pristine tungsten (110) substrate, surface W atom (bonded to 10 W, and to 2 C of the adsorbate; 0.2 Å above the adsorbate-free surface's top heavy atom) beside reacted tricarbonyl(2,3-dimethylbutadiene)ruthenium (split into C8H10O2Ru (on W) and CO (on W)), coverage 0.88 per nm²
functional: RPBE ΔSCF on r2SCAN+rVV10 geometries
remark: its lab check passed, but had no case like this; other products may be lower
BE(W 4f7/2) relative to the Fermi edge with single-line experimental calibration: 31.23 eV
ΔBE(W 4f7/2) vs. the substrate peak: -0.16 eV